Computed values

Experiment gives bulk NaTaO3 (orthorhombic perovskite, Pnma) a band gap of 4.0 eV. HSE predicts that orthorhombic NaTaO3(001) surface [No. 62] (film 5.5 angstroms in thickness) has a calculated direct band gap of 5.058 eV.